- gaseous LaH2(NH2), name: amidodihydridolanthanum: G0W0@ωB97X-D3(BJ)//ωB97X-D3(BJ) (remark: not checked against measurements) binding energy of occupied level 1 (counted from the highest, with levels of like energy grouped) 8.6 eV, binding energy of occupied level 2 (counted from the highest, with levels of like energy grouped) 9.0 eV, binding energy of occupied level 3 (counted from the highest, with levels of like energy grouped) 9.4 eV, binding energy of occupied level 4 (counted from the highest, with levels of like energy grouped) 11.8 eV, binding energy of occupied level 5 (counted from the highest, with levels of like energy grouped) 15.6 eV, binding energy of occupied level 6 (counted from the highest, with levels of like energy grouped) 24.3 eV
- gaseous SnH2(OH)2, name: dihydridodihydroxotin: G0W0@ωB97X-D3(BJ)//ωB97X-D3(BJ) binding energy of occupied level 1 (counted from the highest, with levels of like energy grouped) 11.4 eV
- gaseous ZrF3(NMe2), name: (dimethylamido)trifluorozirconium: G0W0@ωB97X-D3(BJ)//ωB97X-D3(BJ) (remark: not checked against measurements) binding energy of occupied level 1 (counted from the highest, with levels of like energy grouped) 9.4 eV, binding energy of occupied level 2 (counted from the highest, with levels of like energy grouped) 12.0 eV, binding energy of occupied level 3 (counted from the highest, with levels of like energy grouped) 13.8 eV, binding energy of occupied level 4 (counted from the highest, with levels of like energy grouped) 14.4 eV, binding energy of occupied level 5 (counted from the highest, with levels of like energy grouped) 14.5 eV, binding energy of occupied level 6 (counted from the highest, with levels of like energy grouped) 14.6 eV
- gaseous Rh(MeCp)2, name: bis(methylcyclopentadienyl)rhodium: G0W0@ωB97X-D3(BJ)//ωB97X-D3(BJ) (remark: not checked against measurements) binding energy of occupied level 1 (counted from the highest, with levels of like energy grouped) 4.8 eV, binding energy of occupied level 2 (counted from the highest, with levels of like energy grouped) 7.8 eV, binding energy of occupied level 3 (counted from the highest, with levels of like energy grouped) 8.0 eV, binding energy of occupied level 4 (counted from the highest, with levels of like energy grouped) 8.1 eV, binding energy of occupied level 5 (counted from the highest, with levels of like energy grouped) 8.2 eV, binding energy of occupied level 6 (counted from the highest, with levels of like energy grouped) 8.4 eV
- gaseous SiF2I, name: difluoroiodosilyl radical: G0W0@ωB97X-D3(BJ)//ωB97X-D3(BJ) (remark: not checked against measurements) binding energy of occupied level 1 (counted from the highest, with levels of like energy grouped) 9.5 eV, binding energy of occupied level 2 (counted from the highest, with levels of like energy grouped) 10.7 eV, binding energy of occupied level 3 (counted from the highest, with levels of like energy grouped) 10.9 eV, binding energy of occupied level 4 (counted from the highest, with levels of like energy grouped) 13.1 eV, binding energy of occupied level 5 (counted from the highest, with levels of like energy grouped) 13.8 eV, binding energy of occupied level 6 (counted from the highest, with levels of like energy grouped) 16.0 eV
- gaseous Ru(MeCp), name: (methylcyclopentadienyl)ruthenium: G0W0@ωB97X-D3(BJ)//ωB97X-D3(BJ) (remark: not checked against measurements) binding energy of occupied level 1 (counted from the highest, with levels of like energy grouped) 5.5 eV, binding energy of occupied level 2 (counted from the highest, with levels of like energy grouped) 6.6 eV, binding energy of occupied level 3 (counted from the highest, with levels of like energy grouped) 7.0 eV, binding energy of occupied level 4 (counted from the highest, with levels of like energy grouped) 7.1 eV, binding energy of occupied level 5 (counted from the highest, with levels of like energy grouped) 7.5 eV, binding energy of occupied level 6 (counted from the highest, with levels of like energy grouped) 9.2 eV
- gaseous Y(NH2)2, name: diamidoyttrium: G0W0@ωB97X-D3(BJ)//ωB97X-D3(BJ) (remark: not checked against measurements) binding energy of occupied level 1 (counted from the highest, with levels of like energy grouped) 5.6 eV, binding energy of occupied level 2 (counted from the highest, with levels of like energy grouped) 9.2 eV, binding energy of occupied level 3 (counted from the highest, with levels of like energy grouped) 9.3 eV, binding energy of occupied level 4 (counted from the highest, with levels of like energy grouped) 11.9 eV, binding energy of occupied level 5 (counted from the highest, with levels of like energy grouped) 12.3 eV, binding energy of occupied level 6 (counted from the highest, with levels of like energy grouped) 15.5 eV
- gaseous SiMe3(NEtMe), name: (ethylmethylamino)trimethylsilane: G0W0@ωB97X-D3(BJ)//ωB97X-D3(BJ) binding energy of occupied level 1 (counted from the highest, with levels of like energy grouped) 8.2 eV, binding energy of occupied level 2 (counted from the highest, with levels of like energy grouped) 10.9 eV, binding energy of occupied level 3 (counted from the highest, with levels of like energy grouped) 11.6 eV, binding energy of occupied level 4 (counted from the highest, with levels of like energy grouped) 12.4 eV, binding energy of occupied level 5 (counted from the highest, with levels of like energy grouped) 13.1 eV, binding energy of occupied level 6 (counted from the highest, with levels of like energy grouped) 13.5 eV
- gaseous CFCl2, name: dichlorofluoromethyl radical: G0W0@ωB97X-D3(BJ)//ωB97X-D3(BJ) (remark: not checked against measurements) binding energy of occupied level 1 (counted from the highest, with levels of like energy grouped) 9.5 eV, binding energy of occupied level 2 (counted from the highest, with levels of like energy grouped) 12.3 eV, binding energy of occupied level 3 (counted from the highest, with levels of like energy grouped) 12.6 eV, binding energy of occupied level 4 (counted from the highest, with levels of like energy grouped) 12.9 eV, binding energy of occupied level 5 (counted from the highest, with levels of like energy grouped) 13.4 eV, binding energy of occupied level 6 (counted from the highest, with levels of like energy grouped) 13.7 eV
- gaseous CuCl(py), name: chloro(pyridine)copper: G0W0@ωB97X-D3(BJ)//ωB97X-D3(BJ) (remark: not checked against measurements) binding energy of occupied level 1 (counted from the highest, with levels of like energy grouped) 8.5 eV, binding energy of occupied level 2 (counted from the highest, with levels of like energy grouped) 8.7 eV, binding energy of occupied level 3 (counted from the highest, with levels of like energy grouped) 9.5 eV, binding energy of occupied level 4 (counted from the highest, with levels of like energy grouped) 10.1 eV, binding energy of occupied level 5 (counted from the highest, with levels of like energy grouped) 10.2 eV, binding energy of occupied level 6 (counted from the highest, with levels of like energy grouped) 10.7 eV
- gaseous GaH(OH)2, name: hydridodihydroxogallium: G0W0@ωB97X-D3(BJ)//ωB97X-D3(BJ) binding energy of occupied level 1 (counted from the highest, with levels of like energy grouped) 11.6 eV
- gaseous VBr2, name: vanadium dibromide: G0W0@ωB97X-D3(BJ)//ωB97X-D3(BJ) (remark: not checked against measurements) binding energy of occupied level 1 (counted from the highest, with levels of like energy grouped) 9.7 eV, binding energy of occupied level 2 (counted from the highest, with levels of like energy grouped) 10.2 eV, binding energy of occupied level 3 (counted from the highest, with levels of like energy grouped) 11.0 eV, binding energy of occupied level 4 (counted from the highest, with levels of like energy grouped) 11.2 eV, binding energy of occupied level 5 (counted from the highest, with levels of like energy grouped) 11.4 eV, binding energy of occupied level 6 (counted from the highest, with levels of like energy grouped) 11.5 eV
- gaseous NbPhCl4, name: tetrachloro(phenyl)niobium: G0W0@ωB97X-D3(BJ)//ωB97X-D3(BJ) (remark: not checked against measurements) binding energy of occupied level 1 (counted from the highest, with levels of like energy grouped) 9.4 eV, binding energy of occupied level 2 (counted from the highest, with levels of like energy grouped) 9.6 eV, binding energy of occupied level 3 (counted from the highest, with levels of like energy grouped) 10.5 eV, binding energy of occupied level 4 (counted from the highest, with levels of like energy grouped) 11.2 eV, binding energy of occupied level 5 (counted from the highest, with levels of like energy grouped) 11.5 eV, binding energy of occupied level 6 (counted from the highest, with levels of like energy grouped) 11.8 eV
- gaseous RuCl(NH2), name: amidochlororuthenium: G0W0@ωB97X-D3(BJ)//ωB97X-D3(BJ) (remark: not checked against measurements) binding energy of occupied level 1 (counted from the highest, with levels of like energy grouped) 9.0 eV, binding energy of occupied level 2 (counted from the highest, with levels of like energy grouped) 9.2 eV, binding energy of occupied level 3 (counted from the highest, with levels of like energy grouped) 9.4 eV, binding energy of occupied level 4 (counted from the highest, with levels of like energy grouped) 9.8 eV, binding energy of occupied level 5 (counted from the highest, with levels of like energy grouped) 10.3 eV, binding energy of occupied level 6 (counted from the highest, with levels of like energy grouped) 11.0 eV
- gaseous InHF2, name: difluorohydridoindium: G0W0@ωB97X-D3(BJ)//ωB97X-D3(BJ) binding energy of occupied level 1 (counted from the highest, with levels of like energy grouped) 12.9 eV
- gaseous GaCl3(SMe2), name: trichloro(dimethyl sulfide)gallium: G0W0@ωB97X-D3(BJ)//ωB97X-D3(BJ) binding energy of occupied level 1 (counted from the highest, with levels of like energy grouped) 10.8 eV